Computed values

With B3LYP-D4/C-PCM with no outer waters, we obtain for the water-solvated [MoO$_2$(C$_4$H$_4$O$_5$)(H$_2$O)$_2$] complex (distorted octahedral, singlet, ligand bound by 1 alcohol O and 1 carboxyl O, protonated at carboxyl O; ligand, in any protonation state: L-malate) a largest harmonic vibrational wave number ν̃ of 3792 cm⁻¹.

With r2SCAN, we obtain for a Zn atom (neighbours O at 1.87, 1.91, 1.94 and 2.09 Å; nearest metal Zn at 3.07 Å; 3.91 Å from the defect) at interstitial H (charge 0; as H on metal; nearest metals Zn at 1.7 Å, Ga at 2.4 Å, In at 2.7 Å, Zn at 2.8 Å and Ga at 2.9 Å) in a-InGaZnO$_4$ (remark: a learned potential made the glass; the structure isn't a minimum in HSE06; this form is never the stable one in HSE06) a s-like net spin within the atom's PAW radius of -0.001 electrons, a l = 1 projected spin population in the atom's PAW augmentation sphere of 0.003 electrons and a spin-up minus spin-down d occupation in the atom's PAW sphere of 0.009 electrons.

With B3LYP-D4/C-PCM, we obtain for the aqueous oxidation of the Si-Si bond of Si(OH)3-SiH3 (a cluster model of silicon) by H2O2 (1 further explicit water, etchant at 1 mol/L, multistep oxidation) (remark: this method missed its lab check) a Gibbs free energy increase at 25 °C between the two points that define the ωB97M-V barrier of 109.0 kJ mol⁻¹.

Calculations on an H atom (neighbours Zn at 1.69 Å (which has 4 O), Zn at 1.82 Å (3 O), In at 2.13 Å (4 O); nearest O at 2.53 and 2.58 Å) at interstitial H (charge -1; as H on metal; nearest metals Zn at 1.7 Å, Zn at 1.8 Å, In at 2.1 Å, Zn at 3.1 Å and Zn at 3.7 Å) in amorphous InZnO_x (In/Zn = 1/2) with LAK on r²SCAN geometries (remark: such values missed their lab check, which had only other elements; a learned potential made the glass; usually not the lowest form at this charge) yield a ²H quadrupole coupling C_Q (eQV_zz/h) of 0.054 MHz and a η$_Q$ of 0.62.

Calculations on the second transition state in the aqueous cleavage of the Si-O bond of Si(C2H5)(OH)2-OSiH3 (a cluster model of a low-k film or a silane's monolayer) by OH⁻ (3 further explicit waters, etchant at 1 mol/L, associative path; at this point: Si-O breaks) with B3LYP-D4/C-PCM yield a Si(central)–O(leaving) bond length of 2.246 Å and an imaginary frequency (absolute value) of 171 cm⁻¹.

Calculations on perovskite CaTiO3 with 7 Zr for Ti in 8 formula units (one quasi-random cell, stress-free, space group P-1, pseudocubic axes a ≤ b ≤ c) with LDA (remark: the same calculation in PBEsol on the r2SCAN+rVV10 structure missed its lab check) yield an a-axis high-frequency permittivity ε$_∞$ of 4.80, an electronic dielectric constant ε$_∞$ along b of 4.87 and an electronic (ion-clamped) permittivity along c of 4.90.

Calculations on β-Ga2O3 (C2/m) with Nb on 2.5% of the Ga sites (9.5×10²⁰ cm⁻³) (periodic array of neutral dopants, site beside 6 O, at the undoped r2SCAN lattice, site symmetry m, no spin-orbit coupling) with TASK on r²SCAN geometries (remark: not checked against measurements; its carriers are neither clearly free nor bound) yield a Nb character of the CBM of 4.5 % and a spin splitting at the bottom of the conduction band (E$_{minority}$ − E$_{majority}$) of 0.008 eV.

With scalar-relativistic MP2, we obtain for an isolated system of two neutral technetium atoms (lowest-energy state found, separate α and β spatial orbitals) (remark: unlike r2SCAN's) a net number of unpaired spins at a separation of 0.45 Å of 2 and a net number of unpaired spins at a separation of 1.1 Å of 2.